At the HSE06 level, TaW2MoP4(11-20) [P-6m2] (8.1 Å thick) shows an E_vac − EF of 4.56 eV.
At the PBEsol level, the (100) surface of YMnNiGe2 [I-4m2] (4.0 Å film) shows a net magnetization of 0.63 μB/atom.
At the PBEsol level, Pd2Ni6N [Fm-3m] shows a bulk elastic modulus of 224 GPa.
According to MS-B86bl, Zr4AuAg(110) [P4/mmm] (9.2 Å thick) (remark: doubtful: it includes the strain energy of another functional's geometry) has a surface energy of 1.75 J/m2.